* rhombohedral ordered Sc$_{0.8}$Ga$_{0.2}$N [#166]: DFT-PBEsol (remark: without LO-TO splitting) highest zone-center phonon frequency 661 cm⁻¹
* wurtzite CdS [P63mc], +2% uniaxial strain along [11-20], other dimensions held: PW91 computed smallest direct gap 1.133 eV [measured: unstrained CdS (greenockite, P63mc): band gap = 2.4 eV]
* orthorhombic ordered SrZr$_{0.5}$Ti$_{0.5}$O$_{3}$ [#38]: TPSS (remark: doubtful) formation energy -3.26 eV per atom
* antifluorite K$_{2}$Se, +1.5% equibiaxial strain in (001): PBEsol+SOC mean electron effective mass 0.32 electron masses